First-principles data

According to DFT (r2SCAN), Mn4Ir2Co in R-3m (in the unit cell of Ti4Ir2Co) has a density of states within about 0.2 eV of the Fermi energy of 1.147 states/eV per atom, a spin polarisation near the Fermi level of -18.98 % and a highest spin moment of any atom of 3.999 μB. At the HISS level, Cu2AgIn4 in R-3m shows a density of states within about 0.2 eV of the Fermi energy of 0.314 states/eV per atom. According to AM05, Ti2Ni3 in Cmcm (+3% uniaxial strain along [100]) has a density of states within about 0.2 eV of the Fermi energy of 0.798 states/eV per atom. At the rSCAN level, Re3Se4Te2 in P3m1 (at p = 3 GPa) shows a density of states within about 0.2 eV of the Fermi energy of 0.841 states/eV per atom. At the DFT-LDA level, Li2CuIn in F-43m shows a density of states within about 0.2 eV of the Fermi energy of 0.325 states/eV per atom and a mean magnitude of the group velocity on the Fermi surface of 9.890 10⁵ m/s. According to DFT (PBEsol), Ca4CdSn2 in R-3m has a density of states within about 0.2 eV of the Fermi energy of 0.212 states/eV per atom. According to WC, RhNiCuAl in Pmmm has a density of states within about 0.2 eV of the Fermi energy of 0.424 states/eV per atom and a mean magnitude of the group velocity on the Fermi surface of 3.437 10⁵ m/s. According to mBEEF, LaMnTiSn2 in I-4m2 (remark: doubtful) has a density of states within about 0.2 eV of the Fermi energy of 0.667 states/eV per atom, a spin polarisation near the Fermi level of -28.71 % and a highest spin moment of any atom of 3.738 μB. At the OFR2 level, SrPtCuGa2 in P4/nmm (remark: doubtful) shows a density of states within about 0.2 eV of the Fermi energy of 0.484 states/eV per atom. According to DFT (PBEsol), KRhF6 in R-3 ((10-10) in-plane biaxial strain of +2%, no out-of-plane cell relaxation) has a density of states within about 0.2 eV of the Fermi energy of 0.848 states/eV per atom, a spin polarisation near the Fermi level of -99.98 %, a highest spin moment of any atom of 1.164 μB, a strain energy of 0.135 meV/atom and an average in-plane stress (σxx + σyy)/2 (tensile > 0) of 0.601 GPa. At the TM level, NiCu5 in P2/m shows a density of states within about 0.2 eV of the Fermi energy of 0.424 states/eV per atom. At the DFT (PBEsol) level, Zr3O in R-3c (+2.25% axial strain along [11-20] at fixed cross-section) shows a density of states within about 0.2 eV of the Fermi energy of 0.459 states/eV per atom, a strain energy of 5.775 meV/atom and a uniaxial stress (+ tensile, − compressive) of 4.602 GPa. At the DFT (PBEsol) level, Pt3Fe2Co in Pm (in the unit cell of Mn3Fe2Co) shows a density of states within about 0.2 eV of the Fermi energy of 1.339 states/eV per atom, a spin polarisation near the Fermi level of 30.72 % and a highest spin moment of any atom of 1.529 μB. According to DFT (r2SCAN), Re3Se2Te4 in P-6m2 has a density of states within about 0.2 eV of the Fermi energy of 0.494 states/eV per atom, a spin polarisation near the Fermi level of 71.30 % and a highest spin moment of any atom of 0.904 μB. According to hybrid DFT (HSE06), Co3PtAl4 in Pmmm (in the unit cell of Ru3PtAl4) has a density of states within about 0.2 eV of the Fermi energy of 0.224 states/eV per atom, a spin polarisation near the Fermi level of 0.26 % and a highest spin moment of any atom of 1.518 μB. At the hybrid DFT (HSE06) level, Sr2Pt3LiSb4 in P-4m2 shows a density of states within about 0.2 eV of the Fermi energy of 0.308 states/eV per atom. At the DFT (r2SCAN) level, Ru3Si in Fm-3m shows a density of states within about 0.2 eV of the Fermi energy of 0.919 states/eV per atom, a mean magnitude of the group velocity on the Fermi surface of 2.683 10⁵ m/s, a spin polarisation near the Fermi level of 29.30 % and a highest spin moment of any atom of 1.710 μB. According to DFT (r2SCAN), Ca2PtZn2 in Immm has a density of states within about 0.2 eV of the Fermi energy of 0.563 states/eV per atom. At the WC level, HfMo2 in Fd-3m shows a density of states within about 0.2 eV of the Fermi energy of 0.518 states/eV per atom. According to optPBE-vdW, BaPdBi2 in Cmcm has a density of states within about 0.2 eV of the Fermi energy of 0.348 states/eV per atom. According to MS-B86bl, GeBi2Se2Te2 in R-3m (at p = 2 GPa) has a density of states within about 0.2 eV of the Fermi energy of 0.420 states/eV per atom. At the SCAN+rVV10 level, Hf4O in Pm-3m shows a density of states within about 0.2 eV of the Fermi energy of 0.670 states/eV per atom. According to DFT (r2SCAN), MnNi6Zn in P-6m2 (-2.4% uniaxial strain along [1-100]) has a density of states within about 0.2 eV of the Fermi energy of 0.654 states/eV per atom, a spin polarisation near the Fermi level of -47.97 %, a highest spin moment of any atom of 3.630 μB and a uniaxial stress (+ tensile, − compressive) of -5.137 GPa. According to DFT (PBEsol), Sr2CaRuO6 in I4/m ((001)-plane biaxial strain: -0.8%) has a density of states within about 0.2 eV of the Fermi energy of 0.400 states/eV per atom, a spin polarisation near the Fermi level of 81.19 %, a highest spin moment of any atom of 1.242 μB, a strain energy of 1.187 meV/atom and an average in-plane stress (σxx + σyy)/2 (tensile > 0) of -1.653 GPa.